Calculated properties

We ran r²SCAN+rVV10 on monoclinic BaInAsTe [P2<sub>1</sub>/c] and found that its ρ is 5.63 g/cm^3, its energy above the convex hull of competing phases is 218 meV atom⁻¹ and its cohesive energy E<sub>c</sub> is 3.62 eV atom⁻¹. As measured, Hf3N4 (cubic (c-Hf3N4), I-43d) has a density of 13.06 g/cm³. When orthorhombic hafnium(IV) nitride [Cmcm] is calculated with r2SCAN, the ρ is 11.82 g/cm^3 and the cohesive energy E<sub>c</sub> is 7.32 eV atom⁻¹. We ran r2SCAN on SrNb2O4 [Pnma] and found that its ρ is 6.52 g/cm^3, its energy above the convex hull of competing phases is 280 meV atom⁻¹, its cohesive energy E<sub>c</sub> is 6.33 eV atom⁻¹ and its DOS(E<sub>F</sub>) is 0.08 per eV per atom. We ran r2SCAN on PrOsSi [Pnma] and found that its ρ is 10.35 g/cm^3, its energy above the convex hull of competing phases is 124 meV atom⁻¹ and its DOS(E<sub>F</sub>) is 0.73 per eV per atom. We ran r²SCAN+rVV10 on orthorhombic sodium indium phosphide (Na<sub>3</sub>In<sub>2</sub>P<sub>3</sub>) [Cmc2<sub>1</sub>] and found that its ρ is 3.59 g/cm^3, its energy above the convex hull of competing phases is 7 meV atom⁻¹ and its cohesive energy E<sub>c</sub> is 2.90 eV atom⁻¹. We ran r2SCAN on BaMgBeAl2N4 [P42/m] and found that its ρ is 4.41 g/cm^3 and its cohesive energy E<sub>c</sub> is 4.94 eV atom⁻¹. When Y2GeO5 (phase not stated) is measured, the density is 4.83 g/cm³. We ran r2SCAN on monoclinic yttrium oxyorthogermanate [C2/c] and found that its ρ is 4.86 g/cm^3, its energy above the convex hull of competing phases is -2 meV atom⁻¹ and its cohesive energy E<sub>c</sub> is 6.47 eV atom⁻¹. Measurements on K2Si4O9 (phase not stated) find a density of 2.335 g/cm³. We ran r2SCAN on tetragonal potassium tetrasilicate [I-4] and found that its ρ is 2.12 g/cm^3, its energy above the convex hull of competing phases is 21 meV atom⁻¹ and its cohesive energy E<sub>c</sub> is 5.88 eV atom⁻¹. When In3AsTe3 [Cm] is calculated with r²SCAN+rVV10, the ρ is 5.68 g/cm^3, the energy above the convex hull of competing phases is 9 meV atom⁻¹ and the cohesive energy E<sub>c</sub> is 3.04 eV atom⁻¹. We ran r2SCAN on monoclinic lithium iron chromium oxide (Li<sub>2</sub>FeCr<sub>3</sub>O<sub>8</sub>) [C2/m] and found that its ρ is 4.26 g/cm^3, its energy above the convex hull of competing phases is 51 meV atom⁻¹, its cohesive energy E<sub>c</sub> is 5.09 eV atom⁻¹ and its DOS(E<sub>F</sub>) is 0.29 per eV per atom. Experimentally, MnSi2 (phase not stated) has a density of 5.24 g/cm³ (286 K). When hexagonal manganese disilicide [P6<sub>2</sub>22] is calculated with r2SCAN, the ρ is 5.36 g/cm^3, the energy above the convex hull of competing phases is 103 meV atom⁻¹, the cohesive energy E<sub>c</sub> is 4.32 eV atom⁻¹ and the DOS(E<sub>F</sub>) is 0.27 per eV per atom. We ran r2SCAN on NiCu2 [Immm] and found that its ρ is 9.32 g/cm^3, its energy above the convex hull of competing phases is 44 meV atom⁻¹, its cohesive energy E<sub>c</sub> is 4.10 eV atom⁻¹ and its DOS(E<sub>F</sub>) is 0.52 per eV per atom. We ran r2SCAN on MnRhTe4 [P21/m] and found that its ρ is 7.22 g/cm^3, its energy above the convex hull of competing phases is 52 meV atom⁻¹, its cohesive energy E<sub>c</sub> is 3.35 eV atom⁻¹ and its DOS(E<sub>F</sub>) is 0.41 per eV per atom. When cubic zinc beryllium oxide (Zn<sub>3</sub>BeO<sub>4</sub>) [P-43m] (treated as non-magnetic) is calculated with r²SCAN+rVV10, the ρ is 5.45 g/cm^3 and the cohesive energy E<sub>c</sub> is 4.49 eV atom⁻¹. When orthorhombic beryllium gallium selenide (BeGa<sub>2</sub>Se<sub>4</sub>) [Pmn2<sub>1</sub>] is calculated with r²SCAN+rVV10, the ρ is 4.93 g/cm^3, the energy above the convex hull of competing phases is 6 meV atom⁻¹ and the cohesive energy E<sub>c</sub> is 3.73 eV atom⁻¹. We ran r²SCAN+rVV10 on triclinic Sb<sub>3</sub>AsS<sub>4</sub>Br<sub>3</sub>Cl [P1] and found that its ρ is 4.43 g/cm^3, its energy above the convex hull of competing phases is 13 meV atom⁻¹ and its cohesive energy E<sub>c</sub> is 2.94 eV atom⁻¹.